Computed values

Task: estimate the dielectric-dependent r²SCAN hybrid on r²SCAN geometries result for Mn_Ge at a Lomer edge dislocation in Ge (space group Fd-3m, #227) (Burgers vector 1/2⟨110⟩, line along ⟨110⟩, glide plane (001), core structure: 5/7 ring, one defect per 16.1 Å of line) (remark: the same calculation in r2SCAN missed its lab check in Si; an electronic state is unsure; the crystal between the cell's cores is strongly sheared).
Answer: defect–dislocation binding energy (>0 attractive), Fermi level 12% up the band gap, core charge -2, bulk charge 0 1.11 eV

Task: estimate the rev-vdW-DF2 result for Al(C2H5)Cp adsorbed on Al-terminated Ni2Al3(10-11) (remark: this method missed its lab check; an adsorbate's ring lies on the surface, and has nearly left its metal).
Answer: formation energy w.r.t. Al(s) + CH4(g) + H2(g) 5.61 eV

Q: What does r2SCAN give for BeO (space group P63mc) (wurtzite structure, in tension along [2-1-10], other stresses relaxed)?
A: The lateral strain ε_lat normal to the plane containing the load axis and [0001] at 15% longitudinal tensile strain is -4.0 %, the lateral strain ε_lat normal to the plane containing the load axis and [0001] at 17.5% longitudinal tensile strain is -4.7 % and the lateral strain ε_lat normal to the plane containing the load axis and [0001] at 20% longitudinal tensile strain is -5.5 %.

Task: estimate the HSE06 result for a defect pair of substitutional niobium on the zirconium site and a zirconium vacancy (Nb_Zr–V_Zr) in monoclinic ZrO2 (most favourable atomic arrangement for each defect charge) (remark: not checked against measurements).
Answer: relaxation volume for q = -3, E_F at the VBM 2.1 Å³, V_rel (q = -3, E_F = CBM) 3.8 Å³, slope of defect formation energy vs. (001) biaxial tensile strain, charge state -3, Fermi level at VBM -195 meV/% and dE^f/dε under [100] uniaxial tension, charge state -3, E_F = E_V -131 meV/%

Task: estimate the HISS result for an O vacancy with added 2 F near the interface of orthorhombic HfO2(100) on amorphous SiO2 (0.7 Å into the orthorhombic HfO2 from interface 1) (remark: one site in one model; not checked against measurements).
Answer: binding energy (positive if bound) relative to 2 free F atoms (Fermi level at the CBM of orthorhombic HfO2) 12.48 eV

Q: What does LAK on r²SCAN geometries give for the P6₃mc phase of InN with 1.39% of its indium atoms replaced by germanium (4.5×10²⁰ cm⁻³) (periodic neutral impurities, r2SCAN lattice of the undoped host, spin-orbit coupling neglected) (remark: the same calculation in HSE06 missed its lab check)?
A: The calculated bandgap shift of the undoped host with the same number of added electrons and a uniform compensating background is -0.009 eV, the absorption-edge blueshift for the pristine host with as many added electrons and a uniform compensating background is 1.274 eV, the m*_e,opt of the undoped host at matched carrier density with jellium compensation is 0.325 m₀ and the unscreened plasma frequency of the undoped host with the same number of electrons in a jellium background is 1.37 eV.

Q: What does HSE06 give for O vacancy with added S near the amorphous Al2O3/amorphous InGaZnO4 interface (within non-crystalline InGaZnO4, 2.4 Å from interface no. 1) (remark: one site in one model; one charge is only metastable; the glass itself may hold the carrier; the passivant doesn't stay bonded at the defect; includes a wider rearrangement of the stack; an unsure charge correction; this method missed its lab check)?
A: The E(+6/+5) − E_V, with E_V of amorphous InGaZnO4 is 2.63 eV.

Q: What does HSE06 (partly with r²SCAN force constants) + T-matrix and Boltzmann transport give for Si on Te's site in ZnTe (space group F-43m) (charge -2, no free-carrier scattering, 1e20 defects/cm³) (remark: the same calculation in r2SCAN missed its lab check on dopants that give free carriers; the change in the bonds probably reaches beyond the atoms calculated)?
A: The κ_L (300 K, defect mass perturbation only) is 15.0 W/m-K.